Calculations on C2H8BiGeNS4 in P21 with hybrid DFT (HSE06) yield a calculated minimum vertical gap between the valence and conduction bands of 3.00 eV, a calculated band gap in the presence of spin-orbit coupling of 2.39 eV and a calculated lowest direct bandgap including spin-orbit interaction of 2.49 eV.

Calculations on MnNiP4 in P2/m with DFT (r2SCAN) yield an abs. cross section per particle volume (small sphere in water, 400–700 nm) of 9.3 μm²/μm³ and an abs. cross section per particle volume (small sphere in water, 700–1350 nm) of 2.2 μm²/μm³.

Calculations on PtCu6Au5 in Immm with DFT (r2SCAN) yield a real part ε_1 of the complex permittivity for 633 nm light of -11 and an imaginary permittivity ε″ at 633 nm of 12.

With DFT (r2SCAN), we obtain for K2ZrH6 in Ama2 a Zr NQCC (absolute value) of 24.2 MHz and a position of the highest-frequency peak in the zirconium NQR spectrum of 6.83 MHz.

Calculations on CaLaB12 in P4/mmm with DFT (r2SCAN) yield a minimum B–B interatomic distance of 1.66 Å, a closest Ca–B contact distance of 3.04 Å and a closest La–B contact distance of 3.05 Å.

With r2SCAN+rVV10, we obtain for the 119Sn Mössbauer spectrum of C18H48Si4Sn in R3 an isomeric shift of Sn referred to CaSnO3 or SnO2 of 1.54 mm/s, a Mössbauer quadrupole splitting of tin of 0.17 mm/s, an electric field gradient (EFG) V_zz at tin nuclei of -2.03 ×10²¹ V/m² and a Sn-site field-gradient asymmetry parameter of 0.00.

With DFT (r2SCAN), we obtain for Li3In(BO3)2 in P21/c a bulk modulus B of 90 GPa.

With DFT (r2SCAN), we obtain for Eu(OH)3 in P63/m a net magnetization of 0.9 μB per atom.